CSi7 in Amm2; PET-OMAD-S (machine-learned potential) (remark: without LO-TO splitting); highest-frequency Γ mode without LO–TO splitting 635 cm-1
ordered Mg0.25Zn0.75ZrBi in I4mm; DFT-HSE06; E_form -0.38 eV atom⁻¹
GaSF in R3m, pressurized to 6 GPa; r2SCAN+D3(BJ); lowest q = 0 optical phonon frequency ν_opt (minus sign if imaginary) 121.7 cm-1
CaNi2P2 in I4/mmm; DFT-r2SCAN; lowest q = 0 optical phonon frequency ν_opt (minus sign if imaginary) 133.1 cm-1
BaMoBiO6 in P312, cell parameters taken from BaMoSbO6; DFT-r2SCAN; average nearest-neighbor distance ⟨dNN⟩ 2.028 Å; mean distance between the bismuth site and the 6 closest atoms 2.133 Å
InGa3PSb3 in Cm; DFT-PBEsol; calculated band gap 0.00 eV
ordered WSi0.5Ge1.5 in C2; DFT-r2SCAN; mean atomic volume 14.7 Å³ per atom
B4P2AsSb in P-4m2; DFT-HSE06; lowest q = 0 optical phonon frequency ν_opt (minus sign if imaginary) 133.4 cm-1